Computed values

Formula & Case & Functional & Remark & Hf 4f7/2 binding energy shift relative to the substrate peak [eV] \\
\hline
pristine (001) facet of m-HfO$_{2}$ & surface Hf atom (bonded to 6 O and H; 1.0 Å below the adsorbate-free surface's top heavy atom) beside reacted SiH4 (split into SiH3 (on Hf and O) and H (on Hf)), adsorbate coverage of 0.95 per nm² & HSE06 ΔSCF on r²SCAN+rVV10 geometries & its lab check passed, but had no case like this; the surface is metastable, as it has a lower form; other products may be lower; less sure for a transition metal in a compound & -0.21 \\